Calculated properties

PBEsol run on LaRu2P2 (#139), Cu at the Ru position, 1/10 substitution finished: density of states within about 0.4 eV of the Fermi level = 0.559 states/eV per atom
PBE+D3(BJ) run on HfSTe (#156), As at the Te position, 1/9 substitution finished: lattice constant a = 3.721 Å, lattice constant c = 6.240 Å, mean distance from the doped site to its 3 nearest neighbours = 2.659 Å, change in volume per atom = -0.921 %
HSE06@PBE run on KBiS2 (potassium bismuth sulfide), film, in (11-20) orientation,, ~10 Å thick, outermost K replaced by Ag finished: electron affinity = 4.33 eV
mBJ run on In2GeSiO7 (#8) finished: calculated band gap = 4.39 eV